{"compound": "Fe6Co2PtNi3", "space_group": "#6", "system": "biaxial ε∥ = +2.4%, (001) plane", "method": "EAM (force field)", "volume [Å³/atom]": 11.3}